* C5H4CuNS [C2/c]: r2SCAN+rVV10 shifted to the HSE06 gap optical absorption edge at 1 μm⁻¹ (direct transitions only) 2.82 eV, calculated onset–gap separation (E_onset − E_gap) 0.03 eV, optical absorption edge at 10 μm⁻¹ (direct transitions only) 2.86 eV, absorption coefficient at 589 nm from direct transitions 0.00 per μm, photovoltaic efficiency limit of a 0.5 μm film from direct optical transitions 6.7 %